formula & case & functional & remark & result \\
\hline
hexagonal molybdenum ditelluride & P substitutional on Te & DD-RSH-CAM & may be too deep; this method missed its lab check & acceptor ionization energy (0/-) 0.43 eV; (0/-) level's depth below the conduction band minimum 0.71 eV \\
hydrogenated amorphous silicon nitride (SiN:H) with 20% H (modelled as Si44N62H26) & reaction Si-N + CH3OH → Si-OCH3 + H-N of one molecule with one Si-N bond, at one 1.76 Å bond picked as typical, with the attacked Si bonded to 4 N, and the leaving N to 3 Si at angles of 120° and 122° to the bond, before the molecule comes & r2SCAN+rVV10 & the glass is a bond-switching model & Bader atomic charge Q of the attacked silicon centre 3.08 e; Bader charge of the leaving nitrogen -2.30 e \\
gas-phase ion-pair formation e⁻ + Hf(MeCp)(NMe2) → Hf(MeCp)⁺ + NMe2⁻ + e⁻ & - & PBE0-D3(BJ)//ωB97X-D3(BJ) & not checked against measurements; a ground state's spin is unsure & thermodynamic threshold (T = 0 K) 9.16 eV \\
dissociation of aqueous [Ru(C$_{2}$H$_{3}$N$_{3}$)(H$_{2}$O)$_{5}$]²⁺ into [Ru(C$_{2}$H$_{2}$N$_{3}$)(H$_{2}$O)$_{5}$]⁺ and H⁺ & ligand, in any protonation state: 1,2,4-triazole & LC-ωPBE-D3(BJ)/SMD//B3LYP-D4 with no outer waters and a literature proton hydration energy & the same calculation in ωB97M-V/SMD missed its lab check; the method's mean absolute error on like measurements is 4.1 log units & pK_a at 25 °C 8.4 \\